DFT results

Formula & Space group & System & Method & Remark & Electronic DOS in a window of about ±0.4 eV centered on the Fermi energy [states/eV per atom] \\
\hline
TaS2 & - & neutral S-on-Ta antisite in a sheet, 36-atom cell & DFT-PBEsol & - & 0.493 \\
rutile-type IrO2 & - & neutral oxygen vacancy defect (Vac(O)), 24-atom simulation cell & DFT-PBE & - & 0.503 \\
Ti2ZrO & Cmmm & - & DFT (r2SCAN) & - & 0.657 \\
tetragonal AlPt3 & P4/mbm & platinum-site nickel (Ni(Pt)) (site 1 of 3), substituted fraction x = 1/24 & DFT-PBEsol & - & 0.554 \\
NbWS4 & P-6m2 & neutral S vacancy (next to 3 W), 24-atom cell & PBE+D3(BJ) & - & 0.417 \\
Sn4Ge7Si & P3m1 & neutral silicon on the germanium site (Si(Ge)) (site 7 of 7), 36-atom simulation cell & DFT (r2SCAN) & - & 0.111 \\
PbAgPt & Imma & - & DFT-PBEsol & - & 0.571 \\
Hf4CN2 & I4/mmm & neutral hafnium vacancy defect (Vac(Hf)) (5-fold site), 35-atom simulation cell & DFT-PBE & - & 0.401 \\
Sn4Ge5Si5 & P1 & - & DFT (LDA) & - & 0.053 \\
BaPtSi3 & I4mm & - & DFT-PBEsol & - & 0.317 \\
SnAgSc & P-62m & - & DFT (r2SCAN) & - & 0.254 \\
NbRuO4 & Cmmm & neutral oxygen vacancy defect (Vac(O)) (next to 1 Nb and 2 Ru), 24-atom simulation cell & DFT-PBEsol & - & 0.565 \\
GeSb2Se2Te2 & R-3m & - & DFT (r2SCAN) & doubtful: the average over energy may be far from the value at the Fermi level itself, and can even change the other way & 0.302 \\
Al4WTi & Amm2 & titanium-site hafnium (Hf(Ti)), with 25% hafnium & DFT-PBEsol & - & 0.558 \\
CSi4 & C2/m & - & revPBE & - & 0.089 \\
Ti4Hf2C3N3 & P1 & carbon-site silicon (Si(C)) (site 3 of 3), substituted fraction x = 1/6 & DFT (r2SCAN) & - & 0.310 \\